DFT results

crystal  symmetry  case  method  remark  result
Sr3Au2  #148  crystal structure from r2SCAN  PBEsol + Boltzmann transport with a constant mean free path  not checked against measurements  transverse ordinary magnetoresistance Δρ/ρ0 (three-axis mean, B × mean free path = 100 T·nm) 5.7 %; transverse ordinary magnetoresistance Δρ/ρ0 (three-axis mean, B × mean free path = 1000 T·nm) 100 %; longitudinal Lorentz-force magnetoresistance Δρ/ρ0 (three-axis mean, B × mean free path = 100 T nm) 3.4 %; longitudinal Lorentz-force magnetoresistance Δρ/ρ0 (three-axis mean, B × mean free path = 1000 T nm) 47 %
Si(100)-(2×1), with one Cl on each dimer atom  -  surface Cl atom (bonded to Ga of the adsorbate; 3.0 Å above the adsorbate-free surface's top heavy atom) beside reacted GaEt3 (split into C4H10ClGa (with Cl from the slab, with no bond to the surface) and C2H5 (on Si)), coverage 0.85 per nm²  HSE06 ΔSCF on r2SCAN+rVV10 geometries  its lab check passed, but had no case like this; other products may be lower  Cl 2p3/2 XPS binding energy referred to the vacuum level of the surface before adsorption and calibrated to a single measured peak 203.51 eV
a free-standing (110) film of 6 cation layers cut from tetragonal (P42/nmc) ZrO2  -  indexed on a 3.6 × 3.6 × 5.2 Å cell, with 1 × (O replaced by 2 F) on each face per 26 Å² cell  r2SCAN+rVV10  not checked against measurements; it may have no barrier to the lower form; only metastable  out-of-plane distance between metal-ion layers 1 and 2, numbered from the termination with the higher vacuum level 2.596 angstrom; out-of-plane distance between metal-ion layers 2 and 3, numbered from the termination with the higher vacuum level 2.542 angstrom; out-of-plane distance between metal-ion layers 3 and 4, numbered from the termination with the higher vacuum level 2.552 angstrom; out-of-plane distance between metal-ion layers 4 and 5, numbered from the termination with the higher vacuum level 2.540 angstrom; out-of-plane distance between metal-ion layers 5 and 6, numbered from the termination with the higher vacuum level 2.604 angstrom
hydroxylated monoclinic HfO2(-111), with 2.3 terminal OH and 2.3 bridging OH per nm²  -  surface O atom (bonded to 2 H and Hf; donating an H bond to O; 0.1 Å above the adsorbate-free surface's top heavy atom) beside reacted ZrCl4 (split into Cl3Zr (on Hf and O) and Cl (on Hf)), coverage 0.76 per nm²  r2SCAN+rVV10  other products may be lower  minimum bond distance r_min(O–H) 0.96 angstrom; longest O–H bond length 1.00 angstrom; d_O-Hf 2.25 angstrom; r(H···O) as hydrogen-bond donor 1.67 angstrom